We ran r2SCAN on HSE06 geometries on Si on Hf's site next to interstitial H in HfZrO4 (Pc) (polar orthorhombic phase, Hf and Zr in alternate (001) planes, charge 0, spin 1/2, about C1 symmetry, nucleus: Hf with 7 O at 2.09 to 2.28 Å, 3.17 Å from the atom with the most spin) (remark: this charge is never the stable one; the isotropic part lacks core polarization) and found that its isotropic ¹⁷⁷Hf hyperfine coupling a is 4.95 MHz and its axial ¹⁷⁷Hf hyperfine coupling b (A∥ = a + 2b) is 0.50 MHz.
We ran PBEsol on HSE06 geometries on Sr on Hf's site next to W on Hf's site in monoclinic HfO2 (P21/c) (charge -2, spin 1, about C1 symmetry, nucleus: Hf with 7 O at 1.95 to 2.35 Å, 3.43 Å from the atom with the most spin) (remark: hardly checked against measurements for such a metal; the isotropic part lacks core polarization) and found that its isotropic ¹⁷⁷Hf hyperfine coupling a is 4.62 MHz and its axial ¹⁷⁷Hf hyperfine coupling b (A∥ = a + 2b) is 0.60 MHz.
We ran PBEsol on HSE06 geometries on Sn on Hf's site in HfSiO4 (I41/amd) (charge -1, spin 1/2, about D2d symmetry, nucleus: Hf with 8 O at 2.08 to 2.27 Å, 6.59 Å from the atom with the most spin, mean of 4 alike) (remark: this charge is never the stable one; the isotropic part lacks core polarization) and found that its isotropic ¹⁷⁷Hf hyperfine coupling a is 4.10 MHz and its axial ¹⁷⁷Hf hyperfine coupling b (A∥ = a + 2b) is 0.21 MHz.